First-principles data

compound  space group  case  method  remark  result
imidazole adsorbed on α-cristobalite SiO2(101) with 4.9 single silanols per nm²  -  undissociated, 0.61 molecules/nm²  r2SCAN+rVV10  -  net Bader charge of the adsorbate 0.08 e; ΔE_vac on adsorption -0.16 eV
cubic RuAl  No. 221  free-standing 0.45 nm thick (100) film, 3-atomic-layer slab, Al termination on both surfaces, 300 K, current ∥ [010]  r2SCAN  not checked against measurements; magnetic here, unlike the bulk, perhaps spuriously  conductance per unit width in the ballistic limit 3.58 G₀/nm; G_ballistic/A 0.620 ×10¹⁵ S/m²; ballistic conductance per area normalized to the bulk value 0.489; relative conductivity σ/σ_bulk (constant-τ approximation, same τ for both) 0.367; G↑/(G↑ + G↓) in the ballistic limit (↑ = majority spin) 72 %
the gas-phase dissociative ionization e⁻ + BCl2(NMe3) → BCl2⁺ + NMe3 + 2 e⁻  -  -  ωB97M-V//ωB97X-D3(BJ)  not checked against measurements  0 K thermochemical threshold energy 8.63 eV
initially bare NiSi(010) surface (Pnma, shortest axis b) at an adsorbed F coverage of 10.6 nm⁻²  -  removal of one surface atom as SiF4(g), periodic surface cell, 1.13 nm² in area  RPBE//r2SCAN+rVV10  not checked against measurements; a rebuilt layer, which a real surface needn't reach; an upper bound; the starting surface has a lower form  lowest removal energy found among the sites, with any ligands supplied by the surface -0.06 eV